| Compound | Space group | Method | Result |
|---|---|---|---|
| rhombohedral Sr-Pd-Au compound Sr$_{3}$Pd$_{8}$Au | No. 166 | DFT-r2SCAN | lightness (L*) 79; CIELAB a* 1; CIE 1976 b* coordinate 3; CIE 1976 a,b chroma 3 |
| orthorhombic Ni-Zn-Al compound Ni$_{5}$ZnAl$_{6}$ | No. 65 | DFT-r2SCAN | average Ni Bader charge -1.91 e; average Zn Bader charge -1.05 e; average Al Bader charge 1.77 e |